Computed values

Within rev-vdW-DF2, the reaction Rh(hfac)(CO)2* + O* → Rh(CO)2* + CF3C(O)2CHC(CF3)O* on Rh(100) (hfac: hexafluoroacetylacetonate) (remark: this method puts whole depositions too far uphill) is found to have a reaction energy relative to isolated adsorbed species, without coadsorbate interactions of 0.77 eV.